formula & space group & case & method & remark & result \\
\hline
Ge(110), with one H on each top Ge atom & - & etch step (*Ge)GeF3 + HF(g) + NH3(g) → *GeH + GeF4(g) + NH3(g) (HF breaking the last Ge-Ge back bond, with NH3 as the proton's relay; once the site has reacted with 2 HF), 1.36 nm² cell & RPBE//r2SCAN+rVV10 & r2SCAN+rVV10 missed its lab check on barriers; a higher saddle may lie on the way; a lower path may exist; the saddle covers only a later part of the step & reaction barrier with respect to the adsorbed reactant 0.36 eV; energy of the TS referenced to the separated reactants -0.28 eV \\
[BiF$_{2}$(H$_{2}$O)$_{5}$]+ (solvent: water) & - & pentagonal bipyramid, spin multiplicity 1 & ωB97M-V/SMD//B3LYP-D4 with 12 explicit outer waters & - & combined IAO charge of all outer-sphere H2O molecules 0.32 e \\
bare tungsten(110) & - & reaction SiMe3Cl → SiMe3* + Cl* (SiMe3Cl = chlorotrimethylsilane), 1.13 nm² supercell & rev-vdW-DF2//r2SCAN+rVV10 & r2SCAN+rVV10 missed its lab check on barriers & energy barrier with respect to the adsorbed state 0.48 eV; transition-state energy referenced to the reactants at infinite separation -0.18 eV \\
alpha-quartz silica & P3$_{2}$21 & vacancy–Hf defect pair (v$_\text{O}$–Hf$_\text{Si}$), -1 charge state, S = 1/2, symmetry close to C1 & DD-PBE0 on HSE06 geometries & a lower, rearranged state exists & total spin-up minus spin-down population of the Hf atoms 0.56 electrons; total spin-up minus spin-down population of the O atoms 0.26 electrons; total spin-up minus spin-down population of the Si atoms 0.18 electrons \\
bare wurtzite ZnO(10-10) & - & ordered monolayer of the phosphonic acid C12H27O3P (R-PO(OH)2 → RPO3H* + H*, R = dodecyl, H* on a surface anion), packing density 3.98 molecules/nm², 2 per supercell & BEEF-vdW on rev-vdW-DF2 geometries & this kind of calculation missed its lab check; such changes were mostly too negative; a proton has passed between the heads, so the equation gives their average form & surface-dipole contribution to the work function change on coating (vacuum-level step, no band bending) 0.03 eV \\
a-TiO$_{2}$ & - & reaction Ti-O + H2 → Ti-H + H-O of one molecule with one Ti-O bond, at one 1.82 Å bond picked for a low product, with the attacked Ti bonded to 5 O, and the leaving O to 2 Ti at an angle of 146° to the bond, in the product & r2SCAN+rVV10 & a learned potential made the glass; other bonds change too; reducing the cations instead may be far more favourable; the attacked bond doesn't fully break & Ti···O separation of the attacked centre and the leaving atom 2.03 Å; interatomic distance from the attacked Ti center to the attacking H of the reacting molecule 1.84 Å; H–H separation between the attacking and transferring atoms of the molecule 3.20 Å; r(leaving O···transferred H) 1.00 Å \\
orthorhombic ZrSi (zirconium monosilicide) & Cmcm & missing Zr atom & DFT-r2SCAN & not checked against measurements; a lower path may exist & activation volume of migration along the b axis 13.0 Å3; attempt frequency for hops along the b axis (Vineyard theory) 58 THz; unstable-mode frequency (magnitude) at the saddle point for diffusion along the b axis 4.1 THz \\
Al on S's site in free-standing monolayer 1T-SnS2 & - & - & DFT-HSE06 & the same atoms are lower as another defect; such sites, shapes and spins missed their lab check & net magnetic moment from spin at q = 0 1 μB; distance from Al to the nearest S atom, charge state q = 0 2.38 Å; Bader charge on Al (q = 0) 1.21 e; net magnetic moment from spin at q = -1 0.0 μB; distance from Al to the nearest S atom, charge state q = -1 2.46 Å; out-of-plane height of Al above the monolayer's outer atomic plane in the -1 charge state 1.00 Å \\
cleavage of bromine from surface-bound AlBr$_{3}$, with AlBr$_{2}$ and Br both staying adsorbed, on Al$_{3}$Ta(110) terminated by aluminum & - & - & r2SCAN+rVV10//rev-vdW-DF2 & the same calculation in rev-vdW-DF2 missed its lab check & activation energy from the adsorbed reactant 0.46 eV; energy of the activated complex relative to the reactant in the gas phase -2.08 eV \\
the gas-phase dissociation Ti(NMe2)(OH)2 → Ti(NMe2)(OH) + OH & - & - & PBE0-D3(BJ)//ωB97X-D3(BJ) & not checked against measurements & ΔE$_{diss}$(0 K) 5.14 eV \\
clean TiSi$_{2}$(001) with the C54 structure & - & reaction [C4H9S]* + MoCl5 → Cl* + [C4H9S]MoCl4 at a full inhibitor layer of butanethiol (bound by BuSH → C4H9S* + H*; 5.1 per nm²), less one molecule per cell,, 1.57 nm² supercell & rev-vdW-DF2//r2SCAN+rVV10 & not checked against measurements; the slab has a lower form & net reaction energy with reactants and products at infinite separation 0.18 eV \\
borosilicate glass with four B to 15 Si (modelled as Si30B8O72) & - & reaction Si-O + H2O → Si-OH + H-O of one molecule with one Si-O bond, at one 1.63 Å bond picked as typical, with the attacked Si bonded to 4 O, and the leaving O to 2 Si at an angle of 124° to the bond & r2SCAN+rVV10 & the glass is a bond-switching model; a higher saddle may lie on the way & zero-point vibrational energy (ZPVE) correction to the saddle-point energy relative to the free molecule and the gas-free glass 0.02 eV \\